{"compound": "C2H13B11KNO", "space_group": "C2/m", "method": "r2SCAN+rVV10", "cV(298 K) [J/(g K)]": 1.19}
{"compound": "CuTiF6", "space_group": "P-1", "method": "DFT-r2SCAN", "cV(298 K) [J/(g K)]": 0.731}
{"compound": "(H3O)2ZrF6", "space_group": "C2/c", "method": "r2SCAN+rVV10", "cV(298 K) [J/(g K)]": 0.869}
{"compound": "Al2Ge2O7", "space_group": "C2/c", "method": "DFT-r2SCAN", "cV(298 K) [J/(g K)]": 0.588}
{"compound": "CaGe(BO3)2", "space_group": "R-3", "method": "DFT-r2SCAN", "cV(298 K) [J/(g K)]": 0.659}
{"compound": "Ca2ThSi8O20", "space_group": "I422", "method": "DFT-r2SCAN", "cV(298 K) [J/(g K)]": 0.581}
{"compound": "Cu2Mg(PO4)2", "space_group": "P1", "method": "DFT-r2SCAN", "cV(298 K) [J/(g K)]": 0.629}
{"compound": "layered perovskite NaLaTiO4", "method": "DFT-r2SCAN", "cV(298 K) [J/(g K)]": 0.516}
{"compound": "SrCu(OH)4·H2O", "space_group": "P2/c", "method": "DFT-r2SCAN", "cV(298 K) [J/(g K)]": 0.792}
{"compound": "KAl2(PO4)2(OH)·4H2O", "space_group": "Pba2", "method": "r2SCAN+rVV10", "cV(298 K) [J/(g K)]": 0.946}
{"compound": "Ga(IO3)3", "space_group": "P6_3", "method": "DFT-r2SCAN", "cV(298 K) [J/(g K)]": 0.415}
{"compound": "Rb2CrF5", "space_group": "Pnma", "method": "r2SCAN+U", "cV(298 K) [J/(g K)]": 0.546}